## rhombohedral ordered SnS0.5Se0.5 (R-3m, rhombohedral)
LDA results
Hill shear modulus: 34.72 GPa
E_VRH: 87.64 GPa
elastic stiffness c11: 106.1 GPa
elastic stiffness c12: 31.08 GPa
elastic stiffness c13: 47.79 GPa
elastic stiffness c33: 87.36 GPa